According to r2SCAN with HSE06's shift, amorphous Nb0.27Te0.73O2.13 (remark: a learned potential made the glass) has a calculated Tauc gap of 3.57 eV and a refractive index at 633 nm of 2.219.
According to r2SCAN with HSE06's shift, amorphous hafnium aluminum oxynitride (Hf0.57Al0.43O1.254N0.354) (remark: a learned potential made the glass) has a calculated Tauc gap of 4.19 eV and a refractive index at 633 nm of 2.084.
At the r2SCAN with HSE06's shift level, amorphous Ti0.71Ta0.16Zr0.13O2.08 (remark: a learned potential made the glass) shows a calculated Tauc gap of 4.17 eV and a refractive index at 633 nm of 2.316.
At the r2SCAN with HSE06's shift level, amorphous Ti75Si25 oxide (remark: a learned potential made the glass) shows a calculated Tauc gap of 4.16 eV and a refractive index at 633 nm of 2.139.